adsorbed cyclo[CH(SiI3)CHCHCHCH] on C54-phase TiSi2(111) (Si termination) by r2SCAN+rVV10//rev-vdW-DF2 (remark: the same calculation in rev-vdW-DF2 missed its lab check on binding energies) => ΔG of adsorption at 200 °C and a pressure of 10 Pa, harmonic adsorbate model 0.60 eV, ΔG of adsorption at 300 °C and a pressure of 10 Pa, harmonic adsorbate model 0.92 eV, ΔG of adsorption at 400 °C and a pressure of 10 Pa, harmonic adsorbate model 1.24 eV
I2_ad → 2 I_ad step on the Si-terminated (112) slab of tetragonal MoSi2 by harmonic transition-state theory on rev-vdW-DF2 (remark: this method missed its lab check on barriers; the saddle is mainly another motion than the bond's breaking) => log10 of the rate constant of the forward reaction in s⁻¹ at 200 °C 11.5, log10 of the rate constant of the forward reaction in s⁻¹ at 300 °C 11.7, log10 of the rate constant of the forward reaction in s⁻¹ at 400 °C 11.7, log10 of the reverse rate coefficient in s⁻¹ per surface site at 300 °C, for unit coverages of the reacting species -5.1, common logarithm of the reaction probability per molecule striking the surface from the gas at 300 °C 0.0
Nb in Im-3m, freestanding [111]-oriented nanowire, 0.99 nm in diameter,, 12 atoms per repeat by PBEsol on rescaled r2SCAN geometries (remark: the relaxation wasn't fully converged; functionals differ widely on its moments) => maximum magnetic moment per atomic site 0.00 Bohr magnetons
aqueous conversion of [Ce(NO3)(H2O)7]²⁺ (square antiprismatic, doublet, ligand bound by 1 O) to [Ce(NO3)(H2O)7]²⁺ (tricapped trigonal prismatic, doublet, ligand bound by 2 O), ligand, in any protonation state: nitrate by ωB97M-V/SMD//B3LYP-D4 with 12 explicit outer waters and a learned potential's vibrations (remark: not checked against measurements; unsure by about 10 kJ/mol) => change in standard Gibbs free energy at 25 °C 2.0 kJ mol⁻¹
h-BN, at the measured lattice by r2SCAN => upper edge of the phonon spectrum (168-site supercell, LO-TO splitting neglected) 1541 cm⁻¹
HfRhSi in Pnma, r2SCAN structure, axes b < a < c by PBEsol => average Fermi velocity 2.84 ×10⁵ m/s
Ge (Fd-3m) doped with 0.463 at.% substitutional Al (2.0×10²⁰ cm⁻³), periodic array of neutral dopants, at the undoped r2SCAN lattice, no spin-orbit coupling, conduction band edge taken at L by LAK on r2SCAN geometries (remark: the same calculation in HSE06 missed its lab check) => computed Δ(EC − EV) of the pristine host with the same density p of jellium-compensated holes 0.001 eV, increase in the absorption threshold energy on adding the same number of holes to the undoped host in jellium 0.282 eV, hole optical effective mass (undoped host, same hole concentration, jellium background) 0.268 mₑ, unscreened plasma energy of the pristine host with as many holes and a uniform compensating background charge 1.02 eV
adsorbed Br atom on Mo(110) by optB88-vdW//rev-vdW-DF2 (remark: the same calculation in rev-vdW-DF2 missed its lab check on binding energies) => ΔG of adsorption at 200 °C and a pressure of 10 Pa, harmonic adsorbate model -3.00 eV, ΔG of adsorption at 300 °C and a pressure of 10 Pa, harmonic adsorbate model -2.79 eV, ΔG of adsorption at 400 °C and a pressure of 10 Pa, harmonic adsorbate model -2.59 eV
Al in Fm-3m, cleavage fracture along a (111) sheet of He_i defects, 3.63 He per nm² or 1 per 4 primitive cells of the plane, neutral cell, cut between atomic planes 2.30 Å apart, with He on the relaxed surface after cleaving by r2SCAN (remark: the guest has left the surface) => net Bader charge of helium 0.00 e
surface decomposition of CH3CHC* to CH2CHC* + H* on the Si termination of NiSi2(111) by harmonic transition-state theory on optB88-vdW//rev-vdW-DF2 (remark: the same calculation in rev-vdW-DF2 missed its lab check on barriers) => log10 of the rate constant of the forward reaction in s⁻¹ at 200 °C 3.2, log10 of the rate constant of the forward reaction in s⁻¹ at 300 °C 5.0, log10 of the rate constant of the forward reaction in s⁻¹ at 400 °C 6.2, log10 of the reverse rate coefficient in s⁻¹ per surface site at 300 °C, for unit coverages of the reacting species 4.7
Cl-covered Si(100)-p(2×1) with all dimers doubly occupied (one Cl per dimer Si), surface Si atom (bonded to Cl and 2 Si, and to N of the adsorbate; 1.5 Å below the adsorbate-free surface's top heavy atom) beside reacted NF3 (split into N (on Si) and 3 × F (on Si)), coverage 0.85 per nm² by r2SCAN+rVV10 (remark: other products may be lower) => bond length d(Si-Cl) 2.05 angstrom, shortest Si-Si bond distance 2.37 angstrom, longest Si–Si bond length 2.43 angstrom, interatomic distance of the Si-N bond (substrate to adsorbate) 1.67 angstrom
OH-terminated α-cristobalite SiO2(101) bearing 4.9 single Si–OH groups per square nanometer, C atom (in a molecule with no bond to the surface; bonded to 3 H and N; one of 2 alike) of intact adsorbed HNMe2, coverage 0.61 per nm² by r2SCAN ΔSCF on r2SCAN+rVV10 geometries (remark: not checked against measurements) => core-level C 1s binding-energy shift (relative to C bonded to 3 H and N in gaseous HNMe2) -0.08 eV, initial-state part of the C 1s shift (relative to C bonded to 3 H and N in gaseous HNMe2) 0.72 eV, final-state (screening) part of the C 1s shift (relative to C bonded to 3 H and N in gaseous HNMe2) -0.80 eV
Li and Ga co-doped wurtzite ZnO (8.33% and 8.33% of cation sites, respectively), stress-free, one quasi-random Zn40Li4Ga4O48 cell by HSE06 (remark: this method missed its lab check) => computed VBM–CBM gap (counting any defect levels) 2.37 eV
zinc–oxygen bond breaking in Zn(OH)(H2O)2–OGa(OH)2(H2O) on reaction with HF in water (cluster model of an oxide of indium, gallium, zinc or tin, for example IGZO or ITO), 3 further explicit waters, etchant at 1 mol/L, a path on which the metal first binds the new group by r2SCAN-D4/SMD//B3LYP-D4 (remark: this method missed its lab check; the metal has fewer neighbors than in many solids, so may react far more easily than its film; the metal may hold too few waters; ωB97M-V's barriers on metals are below measured ones; forms with a further bridge, which can be much lower, were left out) => maximum Gibbs energy rise from the reactants or any minimum to a later transition state at 25 °C 23.9 kJ mol⁻¹, base-10 logarithm of the per-bond Eyring rate in s⁻¹ at 25 °C and an etchant concentration of 1 mol L⁻¹ 8.6
reaction Ru(dmbd)(CO)3* + O* → Ru(dmbd)(CO)2* + CO2* on Ru(0001) precovered with 7.5 O per nm², 1.59 nm² cell, dmbd: 2,3-dimethylbutadiene by rev-vdW-DF2 (remark: this method missed its lab check on clean surfaces' barriers; an adsorbed state may be short-lived; the barrier may be too high, as the path starts above the reactants' lowest state; only an estimate, as no saddle converged) => activation energy relative to the separately adsorbed reactants 3.03 eV
P4mm BaTiO3(001) slab between two RuO2-terminated SrRuO3(001) electrodes held at the same potential, 17 cation planes thick, ending in BaO, cubic perovskite SrRuO3 strained to fit the film, abrupt single-domain model, with Ca in place of all the outermost cations at its top interface, polarized away from the top interface, at the interface that the polarization points toward by r2SCAN+rVV10 (remark: not checked against measurements) => distance between the film's outermost cation plane and the first electrode plane 1.97 angstrom, buckling of the interfacial electrode plane 0.03 angstrom, area-normalized Bader charge of the adjacent half-electrode -1.83 e/nm², mean Bader charge on the outermost oxygen atoms of the film -1.19 e, maximum height of the film's O atoms above its outermost cation plane -0.10 angstrom